First-principles data

[rev-vdW-DF2//r2SCAN+rVV10] amorphous Si₃N₄ surface with 4.3 NH₂ nm⁻² and 4.3 NH nm⁻², reaction N-H* + Si3H8 → N-SiH2(SiH3)* + SiH4, 1.16 nm² supercell (remark: r2SCAN+rVV10 missed its lab check on barriers; its edge-sharing tetrahedra may be unusually reactive; one patch of a glass that a learned potential made; other bonds change too; the saddle may be that of another motion; the slab has a lower form): activation barrier (from the adsorbed state) = 1.18 eV, transition-state energy (relative to the separated reactants) = 0.65 eV
[transition-state theory on optB88-vdW//r2SCAN+rVV10] a-SiO₂ with an OH site density of 4.1 sites/nm², reaction O-H* + InCp → O-In* + CpH (InCp = (cyclopentadienyl)indium) at a full inhibitor layer of (dimethylamino)trimethylsilane (bound by SiMe3(NMe2) + H* → SiC3H9* + C2H7N; 2.8 per nm²), 1.45 nm² periodic slab, gas held at 10 Pa (remark: not checked against measurements; one patch of a glass that a learned potential made; the slab has a lower form; with estimated vibrations): Arrhenius activation energy of the reaction from the adsorbed state (250 °C) = 1.40 eV, log10 of the rate constant of the reaction from the adsorbed state in s⁻¹ (250 °C) = -0.4, log10 of the reverse rate constant in s⁻¹ (250 °C) = 1.2, log10 of the reaction probability per collision (250 °C) = -12.0
[DFT-r2SCAN] InGaZnO₄ in the amorphous phase, Zn atom (bonded to 4 O; 3.78 Å from the defect) at an O vacancy (charge 0; the missing O was bonded to 2 In, 1 Ga and 1 Zn; nearest metals In at 1.9 Å, Zn at 2.0 Å, Ga at 2.0 Å, In at 2.1 Å and Zn at 3.3 Å) (remark: not checked against measurements; a learned potential made the glass; with the core hole its sign may differ): initial-state Zn 1s binding-energy shift (relative to its element's mean in the defect-free film) = 0.25 eV, initial-state Zn 1s binding-energy shift (relative to the same atom without the defect) = 0.15 eV
[rev-vdW-DF2] a 5-atom Cu cluster on bare GaAs(110), lowest form found, unreacted with the surface (remark: the same calculation in r2SCAN+rVV10 missed its lab check; an atom lies within the surface; may include a change of the surface itself; rests on an intact structure that is metastable against reacting with the surface): energy to detach one atom as an isolated adatom = 0.74 eV
[HSE06 on r2SCAN+rVV10 geometries] wurtzite AlN co-doped with Li (4.17% of cation sites) and V (4.17% of cation sites), cell relaxed to zero stress, single Al₄₄Li₂V₂N₄₈ SQS, lowest-energy polarization inversion path found with no imposed uniformity, 48 f.u.: calculated band gap (at the transition state) = 2.0 eV
[PBEsol ΔSCF on r2SCAN+rVV10 geometries] bare m-HfO₂(1̄11) surface, Si atom (in C3H9Si; bonded to 3 C, and to O of the surface) of the adsorbed product of the step SiMe3Cl → SiMe3* + Cl*, coverage 0.76 × 10¹⁴ cm⁻² (remark: its lab check passed, but had no case like this; the product may have lower forms): core-level Si 2p3/2 binding energy (from the vacuum level of the adsorbate-free surface, calibrated to one measured line) = 105.76 eV
[rev-vdW-DF2//r2SCAN+rVV10] Ta(110) whose terrace holds 4.9 Cl atoms per nm², etch step *TaCl4 + *Cl → TaCl5(g) (the Ta is an adatom, and takes Cl from the terrace), 1.23 nm² surface cell (remark: not checked against measurements): reaction energy (to the separated products) = 4.62 eV
[rev-vdW-DF2//r2SCAN+rVV10] otherwise H-covered silicon(001)-2×1, strained by +1.5% in-plane, reaction Cl* + H* → HCl(g) (recombinative desorption) at the two atoms of one dimer (Si-Cl and Si-H), 2.44 nm² surface cell (remark: not checked against measurements; a bare dimer is flat rather than buckled in some state; on this stretched face a flat dimer may be lower): reaction energy (to the separated products) = 2.81 eV